Simulation summary

| crystal | system | theory | remark | result |
|---|---|---|---|---|
| aqueous complexation reaction [Pt(H2O)4]2+ + C6H5N3 = [Pt(C6H5N3)(H2O)3]2+ + H2O | ligand, in any protonation state: benzotriazole | r2SCAN-D4/SMD//B3LYP-D4 with no outer waters | the same calculation in ωB97M-V/SMD missed its lab check; the method's mean absolute error on like measurements is 8.8 log units | lg K for complex formation at 25 °C 12.5 |
| the aqueous equilibrium [Ru(H2O)6]³⁺ + I⁻ ⇌ [RuI(H2O)5]²⁺ + H2O | - | ωB97M-V/SMD//B3LYP-D4 with 12 explicit outer waters | this method missed its lab check; the method's mean absolute error on like measurements is 1.8 log units | lg K for complex formation at 25 °C 2.3; ΔG°_rxn(25 °C) -12.9 kJ/mol |
| ligand exchange in water ([Au(H2O)2]⁺ + CH2N5⁻ ⇄ [Au(CH2N5)(H2O)] + H2O) | ligand, in any protonation state: 5-aminotetrazolate | PBE0-D3(BJ)/SMD//B3LYP-D4 with 12 explicit outer waters | the same calculation in ωB97M-V/SMD missed its lab check; the method's mean absolute error on like measurements is 2.2 log units | lg K for complex formation at 25 °C 14.2 |
| reaction [Cu(H2O)6]²⁺ + C2F3O2⁻ ⇌ [Cu(C2F3O2)(H2O)5]⁺ + H2O in aqueous solution | ligand, in any protonation state: trifluoroacetate | ωB97M-V/SMD//B3LYP-D4 with 12 explicit outer waters | this method missed its lab check; the method's mean absolute error on like measurements is 1.8 log units | lg K for complex formation at 25 °C 2.7; ΔG°_rxn(25 °C) -15.2 kJ/mol |
| [Fe(H2O)6]³⁺(aq) + CH3O3S⁻(aq) ⇌ [Fe(CH3O3S)(H2O)5]²⁺(aq) + H2O | ligand, in any protonation state: methanesulfonate | ωB97M-V/SMD//B3LYP-D4 with no outer waters | this method missed its lab check; the method's mean absolute error on like measurements is 8.1 log units | lg K for complex formation at 25 °C 6.2; ΔG°_rxn(25 °C) -35.5 kJ/mol |
| aqueous complexation reaction [Cu(H2O)6]2+ + C3H4N2 = [Cu(C3H4N2)(H2O)5]2+ + H2O | ligand, in any protonation state: pyrazole | ωB97M-V/C-PCM//B3LYP-D4 with no outer waters | the same calculation in ωB97M-V/SMD missed its lab check | lg K for complex formation at 25 °C 5.8 |
| complexation equilibrium [Hg(H2O)6]²⁺ + C2H4NO2⁻ ⇌ [Hg(C2H5NO2)(OH)(H2O)]⁺ + 4 H2O in water | ligand, in any protonation state: glycinate | ωB97M-V/SMD//B3LYP-D4 with 12 explicit outer waters | this method missed its lab check; the method's mean absolute error on like measurements is 1.8 log units | lg K for complex formation at 25 °C 7.4; ΔG°_rxn(25 °C) -42.1 kJ/mol |
| ligand exchange in water ([Cu(NO3)(H2O)5]⁺ + NO3⁻ ⇄ [Cu(NO3)2(H2O)4] + H2O) | ligand, in any protonation state: nitrate | r2SCAN-D4/SMD//B3LYP-D4 with no outer waters | the same calculation in ωB97M-V/SMD missed its lab check; the method's mean absolute error on like measurements is 8.8 log units | lg K for complex formation at 25 °C 2.2 |
| aqueous complexation reaction [Pd(NH3)2(H2O)2]2+ + NH3 = [Pd(NH3)3(H2O)]2+ + H2O | - | r2SCAN-D4/SMD//B3LYP-D4 with 12 explicit outer waters | the same calculation in ωB97M-V/SMD missed its lab check; the method's mean absolute error on like measurements is 1.9 log units | lg K for complex formation at 25 °C 10.2 |
| ligand exchange in water ([Cu(H2O)4]⁺ + NO3⁻ ⇄ [Cu(NO3)(H2O)3] + H2O) | ligand, in any protonation state: nitrate | PBE0-D3(BJ)/SMD//B3LYP-D4 with 12 explicit outer waters | the same calculation in ωB97M-V/SMD missed its lab check; the method's mean absolute error on like measurements is 2.2 log units | lg K for complex formation at 25 °C 0.0 |
| the aqueous equilibrium [Hg(H2O)6]²⁺ + C3H3N2⁻ ⇌ [Hg(C3H4N2)(OH)(H2O)]⁺ + 4 H2O | ligand, in any protonation state: pyrazole | ωB97M-V/SMD//B3LYP-D4 with no outer waters | this method missed its lab check; the method's mean absolute error on like measurements is 8.1 log units | lg K for complex formation at 25 °C 27.5; ΔG°_rxn(25 °C) -157.2 kJ/mol |
| the aqueous equilibrium [Ce(HO2)2(H2O)5]⁺ + HO2⁻ ⇌ [Ce(HO2)3(H2O)3] + 2 H2O | ligand, in any protonation state: peroxide | ωB97M-V/SMD//B3LYP-D4 with 12 explicit outer waters | this method missed its lab check; the method's mean absolute error on like measurements is 1.8 log units | lg K for complex formation at 25 °C 3.9; ΔG°_rxn(25 °C) -22.5 kJ/mol |
| displacement of H2O from [Ru(H2O)6]³⁺ by CH5N to form [Ru(CH5N)(H2O)5]³⁺ in aqueous solution | ligand, in any protonation state: methylamine | LC-ωPBE-D3(BJ)/SMD//B3LYP-D4 with no outer waters | the same calculation in ωB97M-V/SMD missed its lab check; the method's mean absolute error on like measurements is 8.8 log units | lg K for complex formation at 25 °C 12.5 |
| the aqueous equilibrium [Cd(H2O)7]²⁺ + C2H2N3⁻ ⇌ [Cd(C2H2N3)(H2O)5]⁺ + 2 H2O | ligand, in any protonation state: 1,2,4-triazole | ωB97M-V/C-PCM//B3LYP-D4 with no outer waters | the same calculation in ωB97M-V/SMD missed its lab check | lg K for complex formation at 25 °C 12.0 |
| [Co(H2O)6]³⁺(aq) + C3H3N2⁻(aq) ⇌ [Co(C3H4N2)(OH)(H2O)4]²⁺(aq) + H2O | ligand, in any protonation state: pyrazole | ωB97M-V/SMD//B3LYP-D4 with 12 explicit outer waters plus a DLPNO-CCSD(T) correction found without them | the same calculation in ωB97M-V/SMD missed its lab check; the method's mean absolute error on like measurements is 2.3 log units | lg K for complex formation at 25 °C 22.3 |
| the aqueous equilibrium [Zn(H2O)6]²⁺ + C2H7NO ⇌ [Zn(C2H7NO)(H2O)4]²⁺ + 2 H2O | ligand, in any protonation state: ethanolamine | DLPNO-CCSD(T)/CBS//B3LYP-D4 plus ωB97M-V/SMD solvation with no outer waters | the same calculation in ωB97M-V/SMD missed its lab check; the method's mean absolute error on like measurements is 9.5 log units | lg K for complex formation at 25 °C 7.2 |
| aqueous complex formation ([Cu(H2O)6]^2+ + C4H5NO4^2- = [Cu(C4H5NO4)(H2O)3] + 3 H2O) | ligand, in any protonation state: iminodiacetate | ωB97M-V/SMD//B3LYP-D4 with no outer waters | this method missed its lab check; the method's mean absolute error on like measurements is 8.1 log units | lg K for complex formation at 25 °C 26.7; ΔG°_rxn(25 °C) -152.4 kJ/mol |
| [Ca(H2O)9]²⁺(aq) + F⁻(aq) ⇌ [CaF(H2O)7]⁺(aq) + 2 H2O | - | ωB97M-V/C-PCM//B3LYP-D4 with no outer waters | the same calculation in ωB97M-V/SMD missed its lab check | lg K for complex formation at 25 °C 14.9 |
| the aqueous equilibrium [Ru(H2O)6]²⁺ + C2H7NO ⇌ [Ru(C2H7NO)(H2O)4]²⁺ + 2 H2O | ligand, in any protonation state: ethanolamine | PBE0-D3(BJ)/SMD//B3LYP-D4 with 12 explicit outer waters | the same calculation in ωB97M-V/SMD missed its lab check; the method's mean absolute error on like measurements is 2.2 log units; a structure keeps a stray imaginary mode | lg K for complex formation at 25 °C 11.0 |
| displacement of H2O from [Cr(H2O)6]³⁺ by NH3 to form [Cr(NH3)(H2O)5]³⁺ in aqueous solution | - | PBE0-D3(BJ)/SMD//B3LYP-D4 with 12 explicit outer waters | the same calculation in ωB97M-V/SMD missed its lab check; the method's mean absolute error on like measurements is 2.2 log units | lg K for complex formation at 25 °C 6.4 |
| aqueous complex formation ([Cu(H2O)6]^2+ + C7H4O3^2- = [Cu(C7H4O3)(H2O)4] + 2 H2O) | ligand, in any protonation state: salicylate | r2SCAN-D4/SMD//B3LYP-D4 with 12 explicit outer waters | the same calculation in ωB97M-V/SMD missed its lab check; the method's mean absolute error on like measurements is 1.9 log units | lg K for complex formation at 25 °C 15.2 |
| aqueous complexation of the [Cu(H2O)4]⁺ cation by the C6H12NO4⁻ anion to produce [Cu(C6H12NO4)(H2O)] + 3 H2O | ligand, in any protonation state: bicinate | DLPNO-CCSD(T)/CBS//B3LYP-D4 plus ωB97M-V/SMD solvation with no outer waters | the same calculation in ωB97M-V/SMD missed its lab check; the method's mean absolute error on like measurements is 9.5 log units | lg K for complex formation at 25 °C 13.0 |
| reaction [Mn(H2O)6]²⁺ + C3H3N2⁻ ⇌ [Mn(C3H4N2)(OH)(H2O)4]⁺ + H2O in aqueous solution | ligand, in any protonation state: pyrazole | ωB97M-V/SMD//B3LYP-D4 with 12 explicit outer waters | this method missed its lab check; the method's mean absolute error on like measurements is 1.8 log units | lg K for complex formation at 25 °C 7.6; ΔG°_rxn(25 °C) -43.1 kJ/mol |
| the aqueous equilibrium [GaF2(H2O)4]⁺ + F⁻ ⇌ [GaF3(H2O)3] + H2O | - | ωB97M-V/C-PCM//B3LYP-D4 with no outer waters | the same calculation in ωB97M-V/SMD missed its lab check | lg K for complex formation at 25 °C 19.3 |
| ligand exchange in water ([Cu(H2O)4]⁺ + C2F3O2⁻ ⇄ [Cu(C2F3O2)(H2O)3] + H2O) | ligand, in any protonation state: trifluoroacetate | PBE0-D3(BJ)/SMD//B3LYP-D4 with 12 explicit outer waters | the same calculation in ωB97M-V/SMD missed its lab check; the method's mean absolute error on like measurements is 2.2 log units | lg K for complex formation at 25 °C 0.8 |
| complexation equilibrium [Pb(H2O)6]²⁺ + C3H3N2⁻ ⇌ [Pb(C3H4N2)(OH)(H2O)2]⁺ + 3 H2O in water | ligand, in any protonation state: imidazole | ωB97M-V/C-PCM//B3LYP-D4 with no outer waters | the same calculation in ωB97M-V/SMD missed its lab check | lg K for complex formation at 25 °C 19.5 |
| binding of F⁻ to [SbF3(H2O)2] in water to give [SbF4(H2O)]⁻ and H2O | - | PBE0-D3(BJ)/SMD//B3LYP-D4 with no outer waters | the same calculation in ωB97M-V/SMD missed its lab check; the method's mean absolute error on like measurements is 8.8 log units | lg K for complex formation at 25 °C 13.4 |
| H2O/F⁻ ligand exchange in water ([CrF5(H2O)]²⁻ → [CrF6]³⁻) | - | r2SCAN-D4/SMD//B3LYP-D4 with no outer waters | the same calculation in ωB97M-V/SMD missed its lab check; the method's mean absolute error on like measurements is 8.8 log units | lg K for complex formation at 25 °C 7.3 |
| [TiF3(H2O)3]⁺(aq) + F⁻(aq) ⇌ [TiF4(H2O)2](aq) + H2O | - | r2SCAN-D4/SMD//B3LYP-D4 with no outer waters | the same calculation in ωB97M-V/SMD missed its lab check; the method's mean absolute error on like measurements is 8.8 log units | lg K for complex formation at 25 °C 27.3 |
| aqueous equilibrium [Ce(H2O)9]⁴⁺ + C2H6O7P2²⁻ ⇌ [Ce(C2H6O7P2)(H2O)7]²⁺ + 2 H2O | ligand, in any protonation state: 1-hydroxyethane-1,1-diphosphonate | r2SCAN-D4/SMD//B3LYP-D4 with no outer waters | the same calculation in ωB97M-V/SMD missed its lab check; the method's mean absolute error on like measurements is 8.8 log units | lg K for complex formation at 25 °C 29.2 |
| reaction between neutral C6H15NO3 and the [Cu(H2O)4]⁺ cation in water that yields [Cu(C6H15NO3)(H2O)]⁺ and releases 3 H2O | ligand, in any protonation state: triethanolamine | PBE0-D3(BJ)/SMD//B3LYP-D4 with 12 explicit outer waters | the same calculation in ωB97M-V/SMD missed its lab check; the method's mean absolute error on like measurements is 2.2 log units | lg K for complex formation at 25 °C 7.2 |
| the aqueous equilibrium [La(H2O)9]³⁺ + F⁻ ⇌ [LaF(H2O)8]²⁺ + H2O | - | r2SCAN-D4/SMD//B3LYP-D4 with 12 explicit outer waters | the same calculation in ωB97M-V/SMD missed its lab check; the method's mean absolute error on like measurements is 1.9 log units | lg K for complex formation at 25 °C 3.2 |